The band of the Si-Si stretch of Si bonded to three C and Si (mixed with the motion of the slab's own bonds; one mode per cell) at the reacting site after the step Si-H* + SiMe3Cl → Si-SiMe3* + HCl on (2×1)-reconstructed Si(100) surface with each dimer atom capped by a single H (supercell cross-section 1.2 nm²) was studied in DFT (PBEsol) (remark: the product may have lower forms), where its average bond length for the stretching mode equals 2.372 angstrom. The band of the O-H stretch of hydrogen-bonded OH bonded to Si (the higher in wavenumber of 2 such; one mode per cell) at the reacting site after the step O-H* + O-Hf(C5H5)(NMe2)2* → (O)2Hf(C5H5)(NMe2)* + HNMe2 (earlier: HfCp(NMe2)3 binds at O-H and loses NMe2 as HNMe2) on a-SiO₂ (4.1 OH/nm²) (supercell cross-section 1.5 nm²) was studied in DFT (PBEsol) (remark: one small patch, and a learned potential made the glass; the product may have lower forms), where its average bond length for the stretching mode equals 1.004 angstrom.